Task: estimate the DFT-r2SCAN result for an O atom (neighbours Ga at 1.88 Å (which has 4 O), Ga at 1.92 Å (3 O), Zn at 1.98 Å (4 O), Zn at 2.19 Å (4 O); 2.12 Å from the defect) at an O vacancy (charge 0; the missing O was bonded to 1 In, 1 Ga and 1 Zn; nearest metals Ga at 1.5 Å, Zn at 1.8 Å, In at 1.8 Å, In at 3.4 Å and Zn at 3.4 Å) in a-InGaZnO4 (cooling rate 3 K/ps) (remark: such values missed their lab check; a learned potential made the glass).
Answer: ¹⁷O quadrupolar coupling constant C_Q 2.96 MHz and quadrupolar asymmetry parameter η_Q 0.38